DFT results

DFT-r2SCAN predicts that Mg8In2Ga3 in No. 65 has a plasma energy ħω_p of 4.72 eV, an RMS Fermi velocity of 7.10 ×10⁵ m/s, a bulk resistivity × electron mean free path of 16.7 ×10⁻¹⁶ Ω m², a minimum plasma energy ħω_p of 4.46 eV, a largest principal value of ω_p of 4.93 eV and a best-axis ρλ of 15.3 ×10⁻¹⁶ Ω m².
DFT-r2SCAN predicts that ScPdPtGa in F-43m has a plasma energy ħω_p of 5.99 eV, an RMS Fermi velocity of 6.99 ×10⁵ m/s and a bulk resistivity × electron mean free path of 9.75 ×10⁻¹⁶ Ω m².
DFT-r2SCAN predicts that Sc5Rh4Ir in No. 123 has a plasma energy ħω_p of 3.87 eV, an RMS Fermi velocity of 6.16 ×10⁵ m/s, a bulk resistivity × electron mean free path of 22.1 ×10⁻¹⁶ Ω m², a minimum plasma energy ħω_p of 3.71 eV, a largest principal value of ω_p of 4.16 eV and a best-axis ρλ of 20.1 ×10⁻¹⁶ Ω m².
DFT-r2SCAN gives HfTa2Ga4 in I4/mmm a plasma energy ħω_p of 2.80 eV, an RMS Fermi velocity of 4.89 ×10⁵ m/s, a bulk resistivity × electron mean free path of 32.4 ×10⁻¹⁶ Ω m², a minimum plasma energy ħω_p of 2.64 eV, a largest principal value of ω_p of 2.88 eV and a best-axis ρλ of 30.0 ×10⁻¹⁶ Ω m².
DFT-r2SCAN gives AuAlSn in No. 129 a plasma energy ħω_p of 6.06 eV, an RMS Fermi velocity of 9.71 ×10⁵ m/s, a bulk resistivity × electron mean free path of 13.8 ×10⁻¹⁶ Ω m², a minimum plasma energy ħω_p of 5.89 eV, a largest principal value of ω_p of 6.14 eV and a best-axis ρλ of 13.5 ×10⁻¹⁶ Ω m².
DFT-r2SCAN predicts that Y3NiSi3 in C2/m has a plasma energy ħω_p of 2.20 eV, an RMS Fermi velocity of 2.45 ×10⁵ m/s, a bulk resistivity × electron mean free path of 27.4 ×10⁻¹⁶ Ω m², a minimum plasma energy ħω_p of 1.98 eV, a largest principal value of ω_p of 2.53 eV and a best-axis ρλ of 20.7 ×10⁻¹⁶ Ω m².
DFT-r2SCAN gives Ba2ThIrO6 in No. 225 a plasma energy ħω_p of 1.86 eV, an RMS Fermi velocity of 2.26 ×10⁵ m/s, a bulk resistivity × electron mean free path of 33.2 ×10⁻¹⁶ Ω m² and a current spin polarization of -100 %.
DFT-r2SCAN gives ZrTaCo2Ir2Zn2 in No. 115 a plasma energy ħω_p of 3.81 eV, an RMS Fermi velocity of 5.50 ×10⁵ m/s, a bulk resistivity × electron mean free path of 19.1 ×10⁻¹⁶ Ω m², a minimum plasma energy ħω_p of 3.52 eV, a largest principal value of ω_p of 3.95 eV and a best-axis ρλ of 18.5 ×10⁻¹⁶ Ω m².